DFT results

Within DFT-r2SCAN, the (001) face of ordered Ta0.5Nb0.5C in I4_1/amd, no. 141 (11.1 Å slab) is found to have a DOS within ~0.2 eV of EF of 0.338 states/eV per atom.
Within r2SCAN+SOC, the (100) surface of SrCd2Ge2 in I4/mmm (8.9 Å film) is found to have a DOS within ~0.2 eV of EF of 0.428 states/eV per atom.
The (10-10) face of PdMnS2 in R-3m, no. 166 (3.6 Å slab) was studied in DFT-HSE06, where its DOS within ~0.2 eV of EF equals 0.230 states/eV per atom, its spin polarization near the Fermi level equals 60.59 % and its maximum site-projected spin moment equals 3.426 Bohr magnetons.
A (001)-cut slab of ordered Ta0.8Nb0.2C (roughly 9 angstroms thick) was studied in DFT-HSE06 (remark: doubtful), where its DOS within ~0.2 eV of EF equals 0.206 states/eV per atom.
The (100) face of Sn3YLa4 in I4/mcm, no. 140 (12.4 Å slab) was studied in WC, where its DOS within ~0.2 eV of EF equals 1.117 states/eV per atom.
Ga2AgAu4La in R-3m, no. 166 was studied in DFT-HSE06, where its DOS within ~0.2 eV of EF equals 0.296 states/eV per atom.
The (101) face of Pd4IrMg5 in P4/mmm, no. 123 (9.3 Å slab) was studied in DFT-HSE06, where its DOS within ~0.2 eV of EF equals 0.286 states/eV per atom.
The (010) face of GaZnFe4 in C2/m, no. 12 (8.1 Å slab) was studied in DFT-r2SCAN, where its DOS within ~0.2 eV of EF equals 0.480 states/eV per atom, its spin polarization near the Fermi level equals -34.92 % and its maximum site-projected spin moment equals 2.945 Bohr magnetons.
The (101) face of Pb2AlHf5 in I4/mcm, no. 140 (9.8 Å slab) was studied in DFT-r2SCAN, where its DOS within ~0.2 eV of EF equals 0.907 states/eV per atom.
Al3Pd4Hf in R-3m, no. 166 was studied in DFT-HSE06, where its DOS within ~0.2 eV of EF equals 0.367 states/eV per atom.
The (11-20) surface of Sc4InBiN2 in P-6m2 (4.9 Å film) was studied in DFT-PBEsol, where its DOS within ~0.2 eV of EF equals 0.914 states/eV per atom.
The (100) face of Ag2Ca3 in P4/mbm, no. 127 (16.0 Å slab) was studied in DFT-PBEsol (remark: doubtful), where its DOS within ~0.2 eV of EF equals 0.669 states/eV per atom.
The (0001) surface of Rh2NiAl4 in R-3m (6.7 Å film) was studied in DFT-HSE06, where its DOS within ~0.2 eV of EF equals 0.339 states/eV per atom.
Within DFT-PBEsol, the (110) face of In5Rh2 in C2/m, no. 12 (11.1 Å slab) is found to have a DOS within ~0.2 eV of EF of 0.486 states/eV per atom.
The (100) surface of Hf2PdGe2 in P4/mbm (9.8 Å film) was studied in DFT-HSE06, where its DOS within ~0.2 eV of EF equals 0.441 states/eV per atom.
ScGeTe in P4/nmm, no. 129 was studied in DFT (LDA), where its DOS within ~0.2 eV of EF equals 0.489 states/eV per atom.